Q: What does RPBE give for the (0001) TiInB surface [P6̄m2] (slab: large)?
A: The adsorption energy of O by RPBE is 0.69 eV, the adsorption energy of CH3 by RPBE is 1.22 eV and the adsorption energy of O less that of CH3 by RPBE is -0.53 eV.

Task: estimate the r2SCAN meta-GGA result for the (101̄0) MgHfS₂ surface [P6₃/mmc].
Answer: surface energy 1.01 J/m2

Q: What does r2SCAN meta-GGA give for the (110) Fe₄Ni₅Al₁₀ surface [I4/m]?
A: The surface energy is 2.09 J/m2.

Task: estimate the r2SCAN+rVV10 result for the (201) epsilon-CoSi surface (no spin).
Answer: surface energy 2.56 J/m2

Task: estimate the DD-r2SCANH with spin-orbit coupling result for KSb(PO₄)₂ [R3̄].
Answer: calculated band gap 7.66 eV

Q: What does r2SCAN meta-GGA give for TaSbO4 [Cc]?
A: The density is 7.41 g/cm³, the energy above competing phases is 5 meV/atom and the cohesive energy is 6.03 eV/atom.
Experiment gives TaSbO4 (stibiotantalite, Pna21) a density of 7.46 g/cm³.

Q: What does r2SCAN+D4 give for Nb₂TeBr₃ [P1̄]?
A: The energy of formation is -0.94 eV/atom.

Task: estimate the r2SCAN meta-GGA result for the (13-1) surface of Ag3PbZn2O6 [C2/m].
Answer: work function 5.83 eV